DFT results

compound, space group, method, remark, formation energy referenced to the P21/m phases of Ba2SiS4 and Ba2SnS4 [meV per atom]
Ba4SnSiS8, Pm, MS1, doubtful: the cell and its end members may not have kept one structure, 7.939